DFT results

Pt4Si3Ge5 in P-43m | r2SCAN (remark: doubtful) | ΔE_mix vs. Fm-3m PtSi2 and Fm-3m PtGe2: 28.41 meV per atom